First-principles data

Compound & System & Functional & Zn displacement from the ideal lattice site [Å] \\
\hline
c-In2O3 & Zn incorporated on the In sublattice, C2-symmetric In site, neutral, 1 unpaired electron & r2SCAN meta-GGA & 0.04 \\